First-principles data

The (110) surface of Ti4FeRh (P4/mmm) (8.5 Å film) was studied in r²SCAN, where its WF equals 4.20 eV.
Within r²SCAN, Ti<sub>3</sub>ZrC<sub>2</sub>S<sub>2</sub>(11-20) surface (P3m1) (8.1 Å slab) is found to have a WF of 3.61 eV.
AlZr<sub>2</sub>Si<sub>2</sub>(010) surface (C2/c) (7.8 Å slab) was studied in rMS-RPBEl (remark: doubtful: the k-mesh, or the interpolation on it, may be too coarse), where its WF equals 3.62 eV.
Within mBEEF, the (101) surface of TiNb2Ga4 (I4/mmm) (12.6 Å film) is found to have a WF of 4.59 eV.